[PET-MAD-S 1.6+D3(BJ) (machine-learned potential)] Sc₂SbAsS₆ (Pm, no. 6): bulk modulus = 34 GPa
[PET-OMAD-S+D3(BJ) (machine-learned potential)] La₈P₈Se₇S (Pm, no. 6): bulk modulus = 54 GPa
[DFT-PBEsol] Y4GeBiTe2 (P2/m): bulk modulus = 65 GPa
[DFT-r2SCAN] Al₃InN₄ (Pm3̄m, no. 221): bulk modulus = 246 GPa